First-principles data

the Ag16In7SbB8S32(110) surface (#82) was studied in r²SCAN, where its surface energy per unit area equals 0.28 J/m².
Within r²SCAN+rVV10, CuCSO3F3 (#148) is found to have a magnetic moment of 0.00 Bohr magnetons per atom.
AgInSeS (#24) was studied in HSEsol, where its calculated electronic band gap equals 1.15 eV.
Within RPBE, the ordered Ga0.75Al0.25P(100) surface (#215) is found to have an E_ads(H) from RPBE of 0.41 eV.
Within r²SCAN, the Sc5Pd3(11-22) surface (#193) is found to have a surface energy per unit area of 1.25 J/m².
Within r²SCAN, Ag8MnHf4O4(PO4)7 (#1) is found to have a D_calc of 5.33 g/cc, a decomposition energy ΔEd (compound minus competing phases) of 59 meV per atom and an energy of cohesion of 5.39 eV per atom.
Within r²SCAN, CaCu3Mn2Ru2O12 (#12) is found to have a shear modulus of elasticity of 107 GPa and a modulus of elasticity in tension of 276 GPa.
Within r²SCAN+rVV10, Cu2HgSnTeSe3 (Cm) is found to have an enthalpy of formation of -0.27 eV per atom.
Within r²SCAN, Ba24Ge7O36(CO4) (#119) is found to have a magnetic moment of 0.00 Bohr magnetons per atom.
SrGa4O7 (#15) was studied in G0W0 for the filled bands (from r²SCAN, with r²SCAN's spin-orbit coupling), where its calculated G0W0 band gap equals 5.21 eV, its upper valence bandwidth (G₀W₀) equals 6.74 eV and its calculated G0W0 band gap minus upper valence band width equals -1.53 eV.
The (12-32) surface of NiRh3Cd2 (R-3m) (no spin) was studied in r²SCAN, where its surface energy per unit area equals 1.68 J/m².
Within RPBE, the (100) surface of CoSb3 (Im-3) is found to have an E_ads(H) from RPBE of -0.08 eV, a DFT-RPBE OH adsorption energy of 0.13 eV and a difference in adsorption energy (H minus OH) calculated with the RPBE functional of -0.21 eV.